Simulation summary

Within r2SCAN, Ba7 Bi8 O24 (R32) is found to have a photon-energy span of the optically clear window above the lowest-lying plasmon mode of 0.52 eV, a hyperbolic window width ΔE of 0.00 eV, a C* value in CIELAB colour space of 17, a L* of 35, a CIELAB a* of -9 and a color coordinate b* of -15.
Al1 N8 Si2 Ti4 (R3m) was studied in r2SCAN, where its photon-energy span of the optically clear window above the lowest-lying plasmon mode equals 0.02 eV, its hyperbolic window width ΔE equals 0.54 eV, its C* value in CIELAB colour space equals 24, its L* equals 38, its CIELAB a* equals 18 and its color coordinate b* equals -16.
Cu5 Li2 S5 (R-3m) was studied in r2SCAN, where its photon-energy span of the optically clear window above the lowest-lying plasmon mode equals 0.28 eV, its hyperbolic window width ΔE equals 0.54 eV, its C* value in CIELAB colour space equals 9, its L* equals 48, its CIELAB a* equals -7 and its color coordinate b* equals -5.
F2 Mo3 O7 (C2) was studied in r2SCAN, where its photon-energy span of the optically clear window above the lowest-lying plasmon mode equals 0.85 eV, its hyperbolic window width ΔE equals 0.00 eV, its C* value in CIELAB colour space equals 42, its L* equals 34, its CIELAB a* equals 40 and its color coordinate b* equals -12.
Sc7O2N5 (Immm) was studied in r2SCAN, where its photon-energy span of the optically clear window above the lowest-lying plasmon mode equals 1.12 eV, its hyperbolic window width ΔE equals 0.00 eV, its C* value in CIELAB colour space equals 46, its L* equals 29, its CIELAB a* equals 41 and its color coordinate b* equals -21.
K1 N2 O2 Sc2 Zr1 (R-3m) was studied in r2SCAN+rVV10, where its photon-energy span of the optically clear window above the lowest-lying plasmon mode equals 0.05 eV, its hyperbolic window width ΔE equals 1.19 eV, its C* value in CIELAB colour space equals 36, its L* equals 63, its CIELAB a* equals -1 and its color coordinate b* equals 36.
Cs1 Cu3 S2 Se1 (P42/mmc) was studied in r2SCAN, where its photon-energy span of the optically clear window above the lowest-lying plasmon mode equals 0.00 eV, its hyperbolic window width ΔE equals 0.00 eV, its C* value in CIELAB colour space equals 20, its L* equals 34, its CIELAB a* equals 18 and its color coordinate b* equals -9.
S4 Tm3 (I4/mmm) was studied in r2SCAN+rVV10, where its photon-energy span of the optically clear window above the lowest-lying plasmon mode equals 0.96 eV, its hyperbolic window width ΔE equals 0.31 eV, its C* value in CIELAB colour space equals 14, its L* equals 42, its CIELAB a* equals -5 and its color coordinate b* equals -13.
Within r2SCAN+D4, Cl2 N1 Y2 (P-3m1) is found to have a photon-energy span of the optically clear window above the lowest-lying plasmon mode of 0.00 eV, a hyperbolic window width ΔE of 1.11 eV, a C* value in CIELAB colour space of 21, a L* of 46, a CIELAB a* of 20 and a color coordinate b* of -7.
Within r2SCAN+rVV10, Ag1 Li1 Mg1 Pd1 Sb2 (Pmm2) is found to have a photon-energy span of the optically clear window above the lowest-lying plasmon mode of 0.00 eV, a hyperbolic window width ΔE of 0.00 eV, a C* value in CIELAB colour space of 52, a L* of 60, a CIELAB a* of 51 and a color coordinate b* of 12.
Within r2SCAN, O14 W5 (Cmmm) is found to have a photon-energy span of the optically clear window above the lowest-lying plasmon mode of 1.20 eV, a hyperbolic window width ΔE of 0.25 eV, a C* value in CIELAB colour space of 29, a L* of 25, a CIELAB a* of 11 and a color coordinate b* of -27.
Within r2SCAN, B4 Y1 (P4/mbm) is found to have a photon-energy span of the optically clear window above the lowest-lying plasmon mode of 0.00 eV, a hyperbolic window width ΔE of 0.00 eV, a C* value in CIELAB colour space of 7, a L* of 65, a CIELAB a* of 7 and a color coordinate b* of 1.
Within r2SCAN, AcTiO3 (Pm-3m) is found to have a photon-energy span of the optically clear window above the lowest-lying plasmon mode of 2.38 eV, a C* value in CIELAB colour space of 54, a L* of 32, a CIELAB a* of 53, a color coordinate b* of 7 and a minimum plasma frequency over polarization directions of 1.78 eV.
Ba3 O2 Rb1 (P21/m) was studied in r2SCAN, where its photon-energy span of the optically clear window above the lowest-lying plasmon mode equals 1.73 eV, its hyperbolic window width ΔE equals 0.00 eV, its C* value in CIELAB colour space equals 76, its L* equals 57, its CIELAB a* equals 24 and its color coordinate b* equals 73.
Within r2SCAN, O4 Sr2 Ta1 (I4/mmm) is found to have a photon-energy span of the optically clear window above the lowest-lying plasmon mode of 2.96 eV, a hyperbolic window width ΔE of 0.24 eV, a C* value in CIELAB colour space of 32, a L* of 38, a CIELAB a* of 28 and a color coordinate b* of 16.
S4 Sc3 (I4/mmm) was studied in r2SCAN, where its photon-energy span of the optically clear window above the lowest-lying plasmon mode equals 0.04 eV, its hyperbolic window width ΔE equals 0.16 eV, its C* value in CIELAB colour space equals 13, its L* equals 54, its CIELAB a* equals -11 and its color coordinate b* equals -7.